The complex formed by a S-for-O substitution and an O interstitial in alpha-quartz SiO2 (charge +1, C1 symmetry, local vibrational mode: the only one, mainly a stretch of S-O, in a phonon gap) was studied in r2SCAN meta-GGA, where its kinetic energy distribution (KED) fraction for the O atom in the defect equals 0.67, its normalized kinetic energy distribution (KED) weight in the mode for a neighboring S atom 1.58 Å away from the defect's O equals 0.18, its kinetic energy distribution (KED) fraction for one oxygen atom in the vicinity of the defect equals 0.03, its fraction of the mode's kinetic energy on a Si atom 1.69 Å from the defect's O atom equals 0.03 and its vibration angle of the defect's O atom with respect to the c-axis equals 59 deg. Cl on C's site next to interstitial H in 4H-SiC in P63mc (4H polytype, charge +1, C1 symmetry, local vibrational mode: the 2nd highest of 3, a bend or wag of H across its bond to Si) was studied in r2SCAN meta-GGA, where its kinetic energy distribution (KED) fraction for the H atom in the defect equals 0.94 and its vibration angle of the defect's H atom with respect to the c-axis equals 88 deg. Within r2SCAN meta-GGA, C on Si's site next to interstitial N in diamond cubic Si in Fd-3m (charge -1, Cs symmetry, local vibrational mode: the 4th highest of 5) is found to have a kinetic energy distribution (KED) fraction for the C atom in the defect of 0.78, a fraction of the mode's kinetic energy on a Si atom 1.63 Å from the defect's N atom of 0.11, a fraction of the mode's kinetic energy on a Si atom 1.94 Å from the defect's C atom of 0.04, a kinetic energy fraction of the mode localized on the larger contributor of the 2 Si neighbors at 2.02 Å from the defect C of 0.02, a fraction of the mode's kinetic energy on a Si atom 2.02 Å from the defect's C atom (smaller fraction of 2 such atoms) of 0.02 and an angle between ⟨100⟩ and the displacement of the defect C atom of 21 deg.